Computed values

formula & system & functional & remark & isotropic component of the aluminum-27 hyperfine interaction [MHz] & axial part b of the aluminum-27 hyperfine interaction (A∥ = A_iso + 2b) [MHz] \\
\hline
corundum (Al2O3) & pair made of substitutional zinc on the aluminum site and substitutional carbon on the oxygen site, charge -1, spin 1, about C1 symmetry, nucleus: Al with 5 O at 1.86 to 1.97 Å and 1 C at 2.07 Å, 2.07 Å from the atom with the most spin & DD-PBE0 on HSE06 geometries & the isotropic part lacks core polarization & 37.9 & 6.11 \\
Al1 N1 & pair made of substitutional gallium on the aluminum site and substitutional boron on the aluminum site, charge +1, spin 1/2, about C1 symmetry, nucleus: Al with 4 N at 1.87 to 1.90 Å, 1.9 Å from the atom with the most spin & r2SCAN on HSE06 geometries & the isotropic part lacks core polarization & -25.4 & 1.18 \\
monoclinic HfO2 & pair made of substitutional lanthanum on the hafnium site and substitutional aluminum on the hafnium site, charge -1, spin 1/2, about C1 symmetry, nucleus: Al with 6 O at 1.85 to 2.22 Å, part of the defect, 1.87 Å from the atom with the most spin & r2SCAN on HSE06 geometries & this charge is never the stable one; the isotropic part lacks core polarization & -12.2 & 0.77 \\
antiferrodistortive SrTiO3 & pair made of a hydrogen interstitial defect and substitutional aluminum on the titanium site, charge +1, spin 1/2, about C1 symmetry, nucleus: Al with 6 O at 1.85 to 2.06 Å and 1 H at 2.06 Å, part of the defect, 1.89 Å from the atom with the most spin & HSE06 & some of the distortion may be the host's own; the isotropic part lacks core polarization & -26.1 & -0.53 \\
rutile GeO2 & pair made of substitutional gallium on the germanium site and substitutional aluminum on the germanium site, charge 0, spin 1, about Cs symmetry, nucleus: Al with 6 O at 1.84 to 2.00 Å, part of the defect, 2.0 Å from the atom with the most spin & HSE06 & the isotropic part lacks core polarization & -7.37 & 0.52 \\